orthorhombic Ag₂InF₅ (space group Cmcm)
functional: DFT-r2SCAN
me* along b: 0.48 m₀
electron m* (∥ a): 0.50 m₀
me* along c: 0.63 m₀